Calculated properties

crystal & system & theory & remark & result \\
\hline
reaction CHNH* → CNH* + H* on Si-terminated ZrSi2(021) (axes c < a < b) & - & r²SCAN+rVV10//rev-vdW-DF2 & not checked against measurements & ΔE$_{rxn}$ (species adsorbed separately) 0.23 eV \\
[Pt(NH$_{2}$OH)(H$_{2}$O)$_{3}$]²⁺(aq) & square planar, singlet, ligand bound by 1 amine N, protonated at O on N; ligand, in any protonation state: hydroxylamine & ωB97M-V/SMD//B3LYP-D4 with no outer waters & - & IAO charge on Pt 0.91 e; sum of IAO partial charges over the atoms of the NH$_{2}$OH ligand 0.38 e; mean q$_{IAO}$ per H₂O ligand 0.24 e; intrinsic atomic orbital (IAO) charge of the most positive hydrogen 0.460 e \\
aniline adsorbed on clean Ni(111) & coverage 1.20 × 10¹⁴ cm⁻², molecular state & r²SCAN+rVV10 & - & shortest bond from adsorbate C to surface Ni 2.01 Å; shortest bond from adsorbate N to surface Ni 2.05 Å; maximum change in C–C bond length upon adsorption 0.065 Å; maximum change in C–N bond length upon adsorption 0.038 Å \\
amorphous-state HfF$_{4}$ & reaction Hf* + 4 F* + 3 HI(g) → Hf vacancy + HfFI3(g) + 3 HF(g) at a top Hf atom (originally bonded to 6 F), 1.39 nm² surface cell & ωB97M-V//r²SCAN+rVV10 & r2SCAN+rVV10 missed its lab check on which materials etch; one site of one small amorphous model & net reaction energy per atom removed 4.07 eV \\